Formula & Space group & Case & Method & Calculated band gap [eV] \\
\hline
Ba$_{2}$SiO$_{4}$ & #11 & (010)-oriented surface, film thickness 14.2 Å & HSE12s & 5.00 \\
Nb2W2Mo & Fmm2 & (010) surface, 6.8 Å film & HISS & 0.00 \\
ordered Ba$_{0.5}$Sr$_{0.25}$Ca$_{0.25}$ & #160 & (11$\bar{2}$0)-oriented surface, film thickness 8.3 Å & DFT (r2SCAN) & 0.00 \\
Sn$_{4}$NiPd & #123 & (101)-oriented surface, film thickness 14.6 Å & HISS & 0.00 \\
NiPtAg$_{3}$Fe$_{5}$ & #25 & - & GAM & 0.00 \\
Au8AgIn2 & Immm & (001) surface, 17.7 Å film & hybrid DFT (HSE06) & 0.00 \\
CrMoNb$_{6}$ & #139 & - & hybrid DFT (HSE06) & 0.00 \\
CoI$_{3}$ & #12 & ultrathin sheet, 1L nanosheet & hybrid DFT (HSE06) & 1.90 \\
GaAl$_{3}$Zn$_{4}$Ag$_{4}$Te$_{12}$ & #1 & - & DFT (LDA) & 0.28 \\
Cu$_{3}$Pt$_{4}$W & #139 & (100)-oriented surface, film thickness 7.8 Å & DFT (LDA) & 0.00 \\
AlGaPAs & #8 & - & evGW0@PBEsol & 1.95 \\
In2Al2N3P & P3m1 & (11-20) surface, 6.8 Å film & hybrid DFT (HSE06) & 1.51 \\